DFT results

Gd8V7O24 (P-1) by r²SCAN+U → E_form -3.23 eV atom⁻¹
As2O5 (C2/c) by HSE06 → E_form -1.09 eV atom⁻¹ [measured: As2O5 (P212121): formation enthalpy = -924.9 kJ/mol, or -1.369 eV/atom]
Y4Pa3Bi7 (C2/m) by r2SCAN → E_form -0.74 eV atom⁻¹
Mg3Pd4Si (P4/mmm) by r2SCAN → E_form -0.64 eV atom⁻¹